Computed values

compound	symmetry	system	theory	remark	result
N4Nb3Ta	No. 187	+1.5% biaxial strain in the (0001) plane, other dimensions held	DFT-PBE	doubtful	density of states within about 0.2 eV of the Fermi energy 0.101 states/eV per atom
CuO2Zn	No. 166	at 12 GPa	DFT-PBEsol	-	density of states within about 0.2 eV of the Fermi energy 0.556 states/eV per atom; average Fermi velocity 2.462 10⁵ m/s; near-EF spin polarization -72.00 %; largest on-site spin moment 0.575 μ_B
C2NbSi	No. 160	-	SCAN	-	density of states within about 0.2 eV of the Fermi energy 0.442 states/eV per atom; average Fermi velocity 3.398 10⁵ m/s
NTiW	No. 8	-	DFT (LDA)	-	density of states within about 0.2 eV of the Fermi energy 0.368 states/eV per atom
B2 AgZn	-	-	r2SCAN+D3(BJ)-ATM	-	density of states within about 0.2 eV of the Fermi energy 0.233 states/eV per atom; average Fermi velocity 15.29 10⁵ m/s
Si4TiZr	No. 38	-	DFT-PBEsol	-	density of states within about 0.2 eV of the Fermi energy 0.239 states/eV per atom
AlCo3Cu4	No. 156	-	DFT-r2SCAN	-	density of states within about 0.2 eV of the Fermi energy 0.447 states/eV per atom; near-EF spin polarization -41.30 %; largest on-site spin moment 2.002 μ_B
SSeTi	-	sheet	BLYP	-	density of states within about 0.2 eV of the Fermi energy 0.148 states/eV per atom
ZrW2HfSi4	Pmm2	at 4 GPa	DFT (LDA)	-	density of states within about 0.2 eV of the Fermi energy 0.333 states/eV per atom
Co2GeNi2Si3	No. 6	+1% uniaxial strain along [001]	DFT-PBEsol	-	density of states within about 0.2 eV of the Fermi energy 0.347 states/eV per atom; elastic strain energy 0.642 meV atom⁻¹; uniaxial stress σ (positive in tension) 1.648 GPa
AgCo	No. 187	-	AM05	-	density of states within about 0.2 eV of the Fermi energy 1.262 states/eV per atom; average Fermi velocity 2.829 10⁵ m/s; near-EF spin polarization -75.35 %; largest on-site spin moment 1.682 μ_B
Hf2MoN4Zr	No. 99	at 4 GPa	DFT-PBE	-	density of states within about 0.2 eV of the Fermi energy 0.469 states/eV per atom